Simulation summary

an extra N atom in amorphous WSi2, in one cell, at the highest saddle of the easiest endless path, with nearby atoms Si 1.79, Si 1.85, Si 1.99, W 2.35 Å away, without zero-point energy / r²SCAN (remark: not checked against measurements; for H in metallic glasses such barriers are mostly above the measured ones; a learned potential made the glass) / Ea for permeation from N₂(g) per atom: 1.28 eV / diffusivity activation energy (Ea): 1.91 eV
single H atom inserted into amorphous W₂N, mean over cells, without zero-point energy / r²SCAN (remark: not checked against measurements; for H in metallic glasses such barriers are mostly above the measured ones; a learned potential made the glass) / Ea for permeation from H₂(g) per atom: 0.80 eV
single O atom inserted into amorphous Ta₄N, mean over cells, without zero-point energy / RPBE on rescaled r²SCAN geometries (remark: not checked against measurements; for H in metallic glasses such barriers are mostly above the measured ones; a learned potential made the glass) / activation energy for permeation per atom relative to triplet O₂ gas: -1.74 eV
single O atom inserted into amorphous Ta₂N, in one cell, at the highest saddle of the easiest endless path, with nearby atoms Ta 1.95, Ta 2.00, Ta 2.00 Å away, without zero-point energy / PBEsol on rescaled r²SCAN geometries (remark: not checked against measurements; for H in metallic glasses such barriers are mostly above the measured ones; a learned potential made the glass) / activation energy for permeation per atom relative to triplet O₂ gas: -2.19 eV
single N atom inserted into amorphous TiSi, mean over cells, without zero-point energy / r²SCAN (remark: not checked against measurements; for H in metallic glasses such barriers are mostly above the measured ones; a learned potential made the glass) / Ea for permeation from N₂(g) per atom: 0.12 eV
single O atom inserted into amorphous Ta₄N₅, in one cell, at the highest saddle of the easiest endless path, with nearby atoms Ta 1.96, Ta 2.05, Ta 2.11, N 2.15 Å away, without zero-point energy / r²SCAN (remark: not checked against measurements; for H in metallic glasses such barriers are mostly above the measured ones; a learned potential made the glass) / activation energy for permeation per atom relative to triplet O₂ gas: -1.51 eV
single F atom inserted into amorphous Ti₃₅Al₁₅N₅₀, in one cell, at the highest saddle of the easiest endless path, with nearby atoms Ti 2.00, Al 2.27, N 2.28 Å away, without zero-point energy / RPBE on rescaled r²SCAN geometries (remark: not checked against measurements; for H in metallic glasses such barriers are mostly above the measured ones; a learned potential made the glass) / Ea for permeation from F₂(g) per atom: -1.74 eV
single H atom inserted into amorphous TiSi, in one cell, at the highest saddle of the easiest endless path, with nearby atoms Si 1.70, Ti 1.80, Ti 1.84 Å away, without zero-point energy / PBEsol on rescaled r²SCAN geometries (remark: not checked against measurements; for H in metallic glasses such barriers are mostly above the measured ones; a learned potential made the glass) / Ea for permeation from H₂(g) per atom: 0.41 eV / diffusivity activation energy (Ea): 1.04 eV